Simulation summary

Within DFT (r2SCAN), migration of the C interstitial in wolfram is found to have a migration barrier (in all three dimensions) of 1.65 eV.
a (110)-oriented cubic YbNi₄Au surface (space group F4̄3m, #216) (terminated by half a plane of Ni, with YbNi₂Au beneath) was studied in DFT (r2SCAN), where its work function equals 3.76 eV.